r²SCAN-D4//ωB97X-D3(BJ) predicts that gaseous Ir(CO) (name: carbonyliridium) (remark: not checked against measurements; includes a large, rough spin-orbit shift) has a vertical electron affinity of 1.12 eV, an adiabatic electron affinity (EA_a) of 1.28 eV and an anion VDE of 1.29 eV. transition-state theory on HSE06-D3(BJ)//r²SCAN+rVV10 gives HfCl4 adsorbed on a full inhibitor layer of acetylacetone (enol) (bound by Hacac + OH* → C5H7O2* + H2O; 3.0 per nm²) on hydroxylated monoclinic ZrO2(-111), with 4.5 bridging OH per nm² (1.33 nm² cell) (remark: not checked against measurements; the adsorbed precursor has a lower state, perhaps behind a barrier; with estimated vibrations) a log10 of the rate constant for non-dissociative desorption in s⁻¹ at 150 °C of 12.0 and a log10 of the rate constant for non-dissociative desorption in s⁻¹ at 250 °C of 12.8. rev-vdW-DF2 predicts that an ordered monolayer of the carboxylic acid C9H18O2 (R-COOH → RCOO* + H*, R = octyl, H* on a surface anion) on bare monoclinic HfO2(-111) (2.29 molecules per nm², 1 per cell) has a number of tail bonds in the gauche conformation of 0 per cell, a mean number of surface anchoring bonds of 2 per molecule and an average O(molecule)–Hf(surface) bond distance of 2.19 Å. DFT (LDA) predicts that single-layer SnS with the SnS structure (at +2% biaxial strain, relaxed from a polar start) (remark: not checked against measurements) has an armchair 2D stress σ_ac (positive = tensile) of 0.87 N/m and a 2D stress in the zigzag direction (tensile positive) of 1.22 N/m. DFT-r2SCAN gives C (Fd-3m) (in uniaxial strain normal to (111), lateral lattice held) a d(C–C) (most elongated C–C bond, tensile strain ε = 12.8%) of 1.798 Å, a d(C–C) (most elongated C–C bond, tensile strain ε = 13.5%) of 1.819 Å, a d(C–C) (most elongated C–C bond, tensile strain ε = 14.2%) of 1.842 Å and a d(C–C) (most elongated C–C bond, tensile strain ε = 15%) of 1.878 Å. scalar-relativistic r²SCAN gives a single gas-phase pair of neutral Na and Pb atoms (lowest electronic state found, spin-unrestricted) an expectation value of the total spin-squared operator S² at r = 0.25 Å of 0.75, an expectation value of the total spin-squared operator S² at r = 0.3 Å of 0.75, an expectation value of the total spin-squared operator S² at r = 0.35 Å of 0.76, an expectation value of the total spin-squared operator S² at r = 0.4 Å of 0.76, an expectation value of the total spin-squared operator S² at r = 0.45 Å of 0.76 and an expectation value of the total spin-squared operator S² at r = 0.5 Å of 0.76. DFT-r2SCAN gives Hf0.5Zr0.5O2:Ce (Pca2₁, Ce on 6.25% of cation sites) (stress-free, one quasi-random Hf15Zr15Ce2O64 cell) (remark: not checked against measurements) a tr(ε_∞)/3 of 5.01. r²SCAN-D4/SMD//B3LYP-D4 with 12 explicit outer waters gives the ligand exchange [Co(H2O)6]²⁺ + C5H8NO2⁻ ⇄ [Co(C5H8NO2)(H2O)4]⁺ + 2 H2O in aqueous medium (ligand, in any protonation state: L-prolinate) (remark: the same calculation in ωB97M-V/SMD missed its lab check; the method's mean absolute error on like measurements is 1.9 log units) a log10 K_assoc at T = 25 °C of 9.2. HSE06 on r²SCAN+rVV10 geometries predicts that tetragonal P42/nmc ZrO2 containing 12.5 Y atoms per 100 cation sites and 3.12 compensating vacancies per 100 O sites (dopants successively filling adjacent cation sheets normal to the polar phase's [010] direction) (stress-free, Zr28Y4O62 cell) (remark: not checked against measurements) has a calculated energy gap (counting any defect levels) of 5.5 eV. r²SCAN+rVV10 predicts that the ferroelectric orthorhombic phase of HfO2 with 50% Zr on cation sites, the dopants filling neighbouring cation layers perpendicular to [100] one after another (stress-free, Hf16Zr16O64 cell, uniform polarization reversal with oxygen crossing the cation planes, through Pbcm) (remark: this method missed its lab check; real films switch at far lower fields) has an ideal coercive field from the steepest point of the switching energy profile, forward of 15.5 MV/cm and an intrinsic E_c from the steepest slope of the path (backward) of 15.5 MV/cm. DFT-HSE06 predicts that an O vacancy holding one H in amorphous Ga-Zn oxide (Ga:Zn = 1:5) (remark: a learned potential made the glass; not checked against measurements; leaves out levels buried in the valence band; some of its traps are shallow in r2SCAN, and may ionise in a larger cell) has a σ of the occupied KS defect level over sites, charge -1 of 0.45 eV. ωB97M-V//ωB97X-D3(BJ) predicts that the gas-phase dissociation Re(OH)2 → Re(OH) + OH (remark: not checked against measurements; a ground state's spin is unsure) has a ΔE_diss(0 K) of 4.57 eV. r²SCAN (VASP) gives interstitial Pt at the coherent twin boundary on (111) in Ge (Fd-3m) (charge 0) a platinum Bader net charge at the most energetically favourable site within the fault of -0.7 e, a d_min(Pt–Ge) at the minimum-energy site in the fault of 2.487 Å, a net atomic charge of Pt from Bader analysis, far from the fault of -0.7 e, a minimum Pt–Ge distance far from the fault plane of 2.495 Å and a relaxation volume far from the fault of 17.5 Å3. LAK on r²SCAN geometries gives an O atom (bonded to 2 In and 2 Zn; 2.62 Å from the defect) at an O vacancy (charge +2; the missing O was bonded to 2 In and 2 Zn; nearest metals Zn at 2.3 Å, In at 2.5 Å, In at 2.7 Å, Zn at 3.1 Å and Zn at 3.2 Å) in indium zinc oxide (amorphous, 1 In per 1 Zn) (remark: such values missed their lab check; a learned potential made the glass) an electric quadrupole coupling constant C_Q of the O-17 nucleus of 2.93 MHz. r²SCAN ΔSCF on r²SCAN+rVV10 geometries predicts that an O atom (bonded to C, and to Si of the surface) of intact adsorbed butanal on dried amorphous SiO2, with strained, exposed Si and 1.4 free OH per nm² (coverage 0.69 per nm²) (remark: not checked against measurements; one small patch, and a learned potential made the glass; the surface is metastable, as it has a lower form; at best metastable, as a reacted form is lower; less sure, as electrons probably drifted into a level that the hole pulls down) has a core-level O 1s binding-energy shift (relative to O bonded to C in gaseous butanal) of 2.37 eV and a final-state (screening) part of the O 1s shift (relative to O bonded to C in gaseous butanal) of -1.18 eV. transition-state theory with Eckart tunneling on ωB97M-V//ωB97X-D3(BJ) predicts that the gas-phase conversion of BCl3 to BCl2SiCl3 via silylation by Si2Cl6 with release of SiCl4 (remark: not checked against measurements) has a log₁₀ of the rate coefficient in cm³ molecule⁻¹ s⁻¹ at 100 °C in the high-pressure limit of -49.1, a log₁₀ of the rate coefficient in cm³ molecule⁻¹ s⁻¹ at 200 °C in the high-pressure limit of -42.0, a log₁₀ of the rate coefficient in cm³ molecule⁻¹ s⁻¹ at 300 °C in the high-pressure limit of -37.3 and a log₁₀ of the rate coefficient in cm³ molecule⁻¹ s⁻¹ at 400 °C in the high-pressure limit of -33.9. r²SCAN + SOC gives B20 PtAl (P213) (remark: not checked against measurements) a Drude plasma frequency squared, (ħω_p,D)² of 6.79 eV². r²SCAN+rVV10 gives the reaction Si-O + HF → Si-F + H-O of one molecule with one Si-O bond in Si2N2O (amorphous) (at one 1.64 Å bond picked as typical, with the attacked Si bonded to 1 O and 3 N, and the leaving O to 2 Si at an angle of 122° to the bond, in the product) (remark: a learned potential made the glass; other bonds change too; the attacked bond doesn't fully break) a Bader charge on the attacked Si atom of 3.12 e, a net Bader charge on the departing O of -1.53 e, a Bader charge on the F atom of the molecule of -0.88 e and a net Bader charge on the transferring H of 0.65 e. ωB97X-D3(BJ) predicts that the gas-phase oxidative addition Ru(cod)(CO)2 + SiH4 → RuH(SiH3)(cod)(CO)2 (cod: 1,5-cyclooctadiene) (remark: the path may end in a higher isomer of the product) has a Hirshfeld partial charge on Ru in the reaction product of 0.25 e. DFT-r2SCAN predicts that a Zn atom (bonded to 5 O; 3.56 Å from the defect) at an O vacancy holding one H (charge +1; as H on metal; the missing O was bonded to 1 In, 1 Ga and 2 Zn; nearest metals Ga at 1.9 Å, Zn at 2.0 Å, Zn at 2.4 Å, In at 2.8 Å and Zn at 3.6 Å) in amorphous multicomponent oxide with In, Ga and Zn cations in a mole ratio of 1:3:6 (remark: such values missed their lab check; a learned potential made the glass) has a C_Q(⁶⁷Zn) of -13.8 MHz and an EFG asymmetry parameter η of 0.64. r²SCAN + T-matrix and Boltzmann transport predicts that Cu on B's site in cubic BAs (F-43m) (charge -2, no free-carrier scattering, 1e20 defects/cm³) (remark: this method missed its lab check on dopants that give free carriers) has a phonon thermal conductivity k_ph at 300 K for a Casimir length of 20 nm of 18.2 W/(m·K), a phonon thermal conductivity k_ph at 300 K for a Casimir length of 100 nm of 46.7 W/(m·K) and a phonon thermal conductivity k_ph at 300 K for a Casimir length of 1000 nm of 88.0 W/(m·K). rev-vdW-DF2 gives an ordered monolayer of the phosphonic acid C12H27O3P (R-PO(OH)2 → RPO3H* + ½ H2, R = dodecyl) on (111) face of bare copper (4.55 molecules per nm², 1 per cell) a number of tail bonds in the gauche conformation of 0 per cell, a mean number of surface anchoring bonds of 3 per molecule and an average O(molecule)–Cu(surface) bond distance of 2.18 Å. r²SCAN ΔSCF on r²SCAN+rVV10 geometries predicts that a Cl atom (bonded to Zr; accepting an H bond from O; Cl-Zr 2.44 Å) of intact adsorbed ZrCl4 on amorphous InGaZnO4 with 6.9 OH groups/nm² (coverage 0.86 per nm²) (remark: not checked against measurements; one small patch, and a learned potential made the glass; the surface is metastable, as it has a lower form; a bond of the surface opens) has a Cl 2p3/2 core-level shift (CLS) from the line of Cl bound to Zr in gas-phase ZrCl4 of -3.59 eV, a ΔBE_initial(Cl 2p3/2) vs. Cl bonded to Zr in ZrCl4(g) of -2.56 eV and a Cl 2p3/2 BE shift due to final-state effects, referenced to Cl bound to Zr in ZrCl4 vapor of -1.03 eV. DFT-HSE06 gives O_i near the a-HfO2/a-SiO2 interface (0.3 Å into the amorphous HfO2 from interface 2, bonded to 2 O at charge +2, bonded to 1 Hf + 1 Si at charge -2) (remark: one site in one model; shallow levels aren't counted; includes a wider rearrangement of the stack; probably a metastable form; its depth differs with its charge) a q(E_F = E_VBM), a-HfO2 of 2 e and an equilibrium defect charge in the n-type limit, E_F = E_C of amorphous HfO2 of -2 e.